Simulation summary

- HfV2WO10 (P4): DFT (PBEsol) calculated widest gap near the Fermi level 0.961 eV, calculated gap between filled and empty levels 0.961 eV
- In3Ga5P7As (Pmm2), neutral In vacancy (site 1 of 3), 32-atom cell: hybrid DFT (HSE06) (remark: doubtful: the moment doesn't fit the electron count, so bands are partly filled on this k-mesh) calculated widest gap near the Fermi level 0.946 eV, calculated gap between filled and empty levels 0.000 eV, net spin moment of the cell 0.750 μB, largest spin moment on one atom 0.086 μB
- Cu$_2$MoSe$_4$ (I$\bar{4}$2m), W-for-Mo substitution (WMo), 1-in-5 replacement: vdW-DF2 calculated widest gap near the Fermi level 0.921 eV, calculated gap between filled and empty levels 0.921 eV
- Na$_2$PbMnCl$_6$ (R3), Au-for-Mn substitution (AuMn), 1-in-4 replacement: hybrid DFT (HSE06) (remark: doubtful: the run may have ended in a false, metastable or unconverged electronic or spin state) calculated widest gap near the Fermi level 2.955 eV, calculated gap between filled and empty levels 0.000 eV
- Sr$_4$CaS$_5$ (I4/mmm), neutral S-site vacancy (VS) (next to 4 Ca and 2 Sr), 30 atoms per supercell: DFT (PBEsol) calculated widest gap near the Fermi level 1.757 eV, calculated gap between filled and empty levels 0.000 eV
- La2WO6 (P21/c), N substituting for O (site 2 of 3), 1 in 24: DFT (r2SCAN) calculated widest gap near the Fermi level 1.840 eV, calculated gap between filled and empty levels 1.840 eV
- Cd4S3Se (P3m1), Al substituting for Cd (site 2 of 4), 25% Al: AM05 calculated widest gap near the Fermi level 0.927 eV, calculated gap between filled and empty levels 0.000 eV
- HfTiPtS$_6$ (P3m1): r2SCAN-L calculated widest gap near the Fermi level 0.513 eV, calculated gap between filled and empty levels 0.513 eV